First-principles data

Q: What does RPBE on rescaled r²SCAN geometries give for a suspended (110)-oriented film, 1.17 nm in thickness, of cubic Nb (niobium metal) [Im-3m] (5-atomic-layer slab, ordered H adsorption on the top side at a coverage of 6.4 × 10¹⁴ atoms/cm²) (remark: not checked against measurements)?
A: The E_ads per H atom (vs. ½ H2, negative = exothermic, ZPE excluded) is -0.80 eV.